We ran HSE06 on neutral antisite Y on the Al sublattice (5-fold site) in YAl6 in P4/nbm (supercell of 28 atoms) and found that its density of states within about 0.4 eV of the Fermi level is 0.324 states/eV per atom.
When Sn2TiO4 in P42/mbc is calculated with PBEsol, the formation energy is -2.13 eV per atom.
We ran LDA+U+SOC on Hf-site Rh (10-fold site) in Hf3Te2 in I4/mmm (site fraction 1/15) and found that its density of states within about 0.4 eV of the Fermi level is 0.645 states/eV per atom.
We ran HSE06 on CsCaSbBr6 (11-20) in P312 (thickness t = 7.3 Å) and found that its theoretical smallest direct gap is 3.834 eV.
When Fe-site Ru in Mn6FeCo in P4/mmm (site fraction 1/4) is calculated with r2SCAN (remark: doubtful: it relaxed to a cell whose proportions differ from the given one's by over 8%), the density of states within about 0.4 eV of the Fermi level is 0.553 states/eV per atom, the spin polarisation near the Fermi level is -33.39 %, the net spin moment of the cell is 35.66 μB and the largest spin moment on one atom is 3.851 μB.
When the (010) surface of SrPt2SnAs in P21/m (6.7 Å film) is calculated with r2SCAN, the mean distance to the nearest neighbour is 2.679 Å, the distance between the film's outermost nuclei is 4.846 Å and the shortest distance between two atoms is 2.399 Å.
When In2Se5 in Cc is calculated with mTASK, the theoretical band gap is 2.33 eV.
When MgSnPAs in Cc is calculated with HSE06, the volume is 26.2 Å³ per atom.
When Mn6Fe3Co2Ni in Cm is calculated with PBEsol, the formation energy is -0.03 eV per atom.
When Sc3NiAl3Si2 (10-10) in P-62m (thickness t = 11.3 Å) is calculated with PBEsol, the work function is 3.46 eV.
When CdSn3Se4 (110) in P4/mmm (thickness t = 14.7 Å) is calculated with r2SCAN, the work function is 3.99 eV.
When Ba2GaSe in Cmcm is calculated with PET-OMAD-S (machine-learned potential), the volume is 35.6 Å³ per atom.
When Be2Cu4SiGeSe8 in Imm2 is calculated with PBEsol, the density of states within about 0.4 eV of the Fermi level is 0.264 states/eV per atom and the energy of mixing from BeCu2SiSe4 and BeCu2GeSe4 in the Amm2 structure is -1.159 meV/atom.
We ran vdW-DF on Nb4N5 in I4/m and found that its density of states within about 0.4 eV of the Fermi level is 0.248 states/eV per atom.
We ran optB88-vdW on Cd-site Sr in rocksalt cadmium sulphide (site fraction 1/16) and found that its substitution energy is -3.27 eV.
We ran rev-vdW-DF2 on Pt3Ga (101) in I4/mcm (thickness t = 6.7 Å) and found that its theoretical band gap is 0.00 eV.